{"formula": "C18H10Br2O2S2", "sg": "P2_1/c", "xc": "r2SCAN+D3(BJ)", "mass density [g/cc]": 2.036, "mean NN distance [Å]": 1.275, "cell parameter a [Å]": 4.828, "b-axis lattice constant [Å]": 16.06, "unit-cell edge length c [Å]": 10.24, "∠(a, c) of the conventional cell [°]": 97.83}
{"formula": "NaCdF3", "sg": "R3c", "case": "[11-20] axis strained uniaxially by -2%", "xc": "r2SCAN", "average volume per atom [Å³ per atom]": 14.1}
{"formula": "InAlS2Se", "sg": "Cmc2_1", "case": "+3% (010) biaxial strain, out-of-plane dimension fixed", "xc": "DD-r2SCANH", "calculated minimum vertical band gap [eV]": 2.924}
{"formula": "Ba2Cu2AsSbF2", "sg": "P4mm", "xc": "OFR2", "calculated VBM–CBM gap [eV]": 0.00}
{"formula": "Ti12CO3N2", "sg": "Cmm2", "xc": "vdW-DF2", "DOS near EF (about ±0.4 eV) [states/eV per atom]": 0.590}
{"formula": "HfCuSiAs", "sg": "P4/nmm", "case": "[001]–[100] shear strain: +1.5%", "xc": "HSE06", "calculated VBM–CBM gap [eV]": 0.00}
{"formula": "Au5Cu4Bi", "sg": "P3m1", "xc": "vdW-DF-C09", "DOS near EF (about ±0.2 eV) [states/eV per atom]": 0.330}
{"formula": "AuAl8", "sg": "I4/mmm", "case": "+1.5% biaxial strain in the (100) plane", "xc": "AM05", "calculated VBM–CBM gap [eV]": 0.00}
{"formula": "YGe3O6H3", "sg": "R3m", "xc": "MACE-MPA-0 (machine-learned potential)", "remark": "without LO-TO splitting", "highest-frequency Γ mode without LO–TO splitting [cm⁻¹]": 3640}
{"formula": "YRh3B2", "sg": "P6/mmm", "xc": "r2SCAN", "ΔHf [eV/atom]": -0.78}
{"formula": "hcp magnesium", "case": "biaxial ε∥ = +3%, (0001) plane", "xc": "LDA", "remark": "doubtful: the k-mesh, or the interpolation on it, may be too coarse; without LO-TO splitting", "highest-frequency Γ mode without LO–TO splitting [cm⁻¹]": 255, "experiment": "unstrained Mg (hcp, P63/mmc): highest zone-centre phonon = 7.23 THz (290 K, Γ3+ mode, from force-constant fit to measured phonon data)"}
{"formula": "NbPd2", "sg": "Immm", "case": "+3% uniaxial strain along [100], other dimensions held", "xc": "PBEsol+DMFT", "maximum long-time d-shell magnetic moment in the paramagnetic phase [μB]": 0.147, "highest instantaneous on-site magnetic moment of the d electrons [μB]": 1.777, "quasiparticle mass enhancement": 1.131}